{"formula": "Hf6CoNi3Si6", "sg": "Cm", "case": "(001) biaxial strain, ε = -1.5%", "xc": "PET-OMat-S (machine-learned potential)", "strain energy Es [meV atom⁻¹]": 6.207, "average in-plane normal stress (+ tensile, − compressive) [GPa]": -4.448}
{"formula": "Sn2S3Se", "sg": "P3m1", "case": "(0001) biaxial strain, ε = -1%", "xc": "PBE+D3(BJ)", "strain energy Es [meV atom⁻¹]": 2.167, "average in-plane normal stress (+ tensile, − compressive) [GPa]": -1.468}
{"formula": "alpha-NaAlO2", "sg": "R-3m", "case": "-2.4% biaxial strain in the (0001) plane", "xc": "PET-OMat-S (machine-learned potential)", "strain energy Es [meV atom⁻¹]": 14.39, "average in-plane normal stress (+ tensile, − compressive) [GPa]": -10.27}
{"formula": "In3AlP4", "sg": "R3m", "case": "(0001) biaxial strain, ε = +2%", "xc": "GFN1-xTB (tight binding)", "strain energy Es [meV atom⁻¹]": 7.513, "average in-plane normal stress (+ tensile, − compressive) [GPa]": 2.340}
{"formula": "In3AlN4", "sg": "Pm", "case": "[010] axis strained uniaxially by -2.25%", "xc": "PET-MAD-S 1.6 (machine-learned potential)", "strain energy Es [meV atom⁻¹]": 4.465, "σ_uniaxial (tensile > 0) [GPa]": -4.493}
{"formula": "α-Ta2C", "sg": "P-3m1", "case": "-1% biaxial strain in the (0001) plane", "xc": "PBEsol", "strain energy Es [meV atom⁻¹]": 5.163, "average in-plane normal stress (+ tensile, − compressive) [GPa]": -5.953}
{"formula": "zinc indate (ZnIn2O4)", "sg": "Pnma", "case": "[100] axis strained uniaxially by +1.2%", "xc": "MACE-MPA-0 (machine-learned potential)", "strain energy Es [meV atom⁻¹]": 0.993, "σ_uniaxial (tensile > 0) [GPa]": 1.977}
{"formula": "MgZnSiO4", "sg": "I2_12_12_1", "case": "[010] axis strained by +1.5%, remaining dimensions unchanged", "xc": "MACE-MPA-0 (machine-learned potential)", "strain energy Es [meV atom⁻¹]": 1.045, "σ_uniaxial (tensile > 0) [GPa]": 1.913}
{"formula": "LaPbAlTiO6", "sg": "F-43m", "case": "[001] axis strained uniaxially by +1%", "xc": "PBEsol", "strain energy Es [meV atom⁻¹]": 0.758, "σ_uniaxial (tensile > 0) [GPa]": 2.282}
{"formula": "15R-zinc sulfide", "sg": "R3m", "case": "(0001) biaxial strain, ε∥ = -3%, ε⊥ = 0", "xc": "PET-OMAD-S (machine-learned potential)", "strain energy Es [meV atom⁻¹]": 21.21, "average in-plane normal stress (+ tensile, − compressive) [GPa]": -6.255}
{"formula": "In3N2P", "sg": "Cm", "case": "+5.4% shear strain between [001] and [010]", "xc": "PBE", "strain energy Es [meV atom⁻¹]": 5.482, "τ_shear [GPa]": 1.711}
{"formula": "SnSiO4", "sg": "C2", "case": "[010] axis strained uniaxially by +1.5%", "xc": "LDA", "strain energy Es [meV atom⁻¹]": 0.406, "σ_uniaxial (tensile > 0) [GPa]": 0.572}